Computed values

AMSET without the carriers' screening of phonons (r²SCAN's bands fitted to HSE06's, with spin-orbit coupling) run on SnGeS2 in P21/m finished: AMSET electron drift mobility at T = 600 K = 54 cm2/V·s, maximum n-type power factor at 600 K (AMSET) = 22.5 μW/(cm K²), AMSET thermopower at n = 10¹⁹ cm⁻³ and T = 600 K = -322 μV/K, maximum figure of merit zT under electron doping at 600 K using an assumed lattice thermal conductivity = 0.61, AMSET electron mobility along the second-best axis at 600 K = 59 cm2/V·s, inverse electron lifetime due to polar phonons in the impurity-free crystal at 600 K = 92.8 per ps
AMSET without the carriers' screening of phonons (r²SCAN's bands fitted to HSE06's, with spin-orbit coupling) run on MgCd₂ZnO₄ in Imma finished: AMSET electron drift mobility at T = 600 K = 50 cm2/V·s, maximum n-type power factor at 600 K (AMSET) = 2.2 μW/(cm K²), AMSET thermopower at n = 10¹⁹ cm⁻³ and T = 600 K = -177 μV/K, maximum figure of merit zT under electron doping at 600 K using an assumed lattice thermal conductivity = 0.11, AMSET electron mobility along the second-best axis at 600 K = 48 cm2/V·s, inverse electron lifetime due to polar phonons in the impurity-free crystal at 600 K = 148.4 per ps